crystal	symmetry	case	functional	remark	formation energy E_f [eV]
Ta2Al	I41/amd	neutral N(i) center, supercell of 24 atoms, under aluminum-rich conditions	DFT-r2SCAN	-	-1.51
CaRh3GaGe	P-6m2	neutral Ga(Ge) center, 36-atom supercell, elemental reference states	rMS-RPBEl	doubtful: it includes the strain energy of another functional's geometry	0.33
UCd2O5	C2/c	neutral U(i) center, 32-atom supercell, elemental reference states	DFT-r2SCAN	doubtful: it includes the strain energy of another functional's geometry	-5.49
Fe2NiGa	P4/mmm	neutral Ga(Fe) center, 32-atom supercell, elemental reference states	MACE-MPA-0 (machine-learned potential)	-	0.01
Ti3IrO	I4/mcm	neutral v(O) center, 30-atom supercell, elemental reference states	DFT-r2SCAN	-	6.02
In3AlNP3	R3m	neutral v(P) center (site 2 of 6), 48-atom supercell, elemental reference states	DFT-PBEsol	-	3.44
WMo2Ru3	P-6m2	neutral v(Mo) center, 54-atom supercell, elemental reference states	PET-OMat-S (machine-learned potential)	-	2.18
Zr6AlC4	P21/m	neutral v(Al) center, 44-atom supercell, elemental reference states	r2SCAN+SOC	doubtful: it includes the strain energy of another functional's geometry	2.24